First-principles data

formula; symmetry; method; G_VRH [GPa]; Hill Young's modulus E_H [GPa]; C11 [GPa]; C12 [GPa]; C13 [GPa]; C33 [GPa]
scheelite-type BaWO4; I41/a; PET-OMAD-S (machine-learned potential); 24.51; 64.74; 93.76; 56.45; 41.36; 80.93